SrCdF₄ (strontium cadmium fluoride) in R3̄m, No. 166 was studied in PBE, where its average electron effective mass equals 0.54 m₀.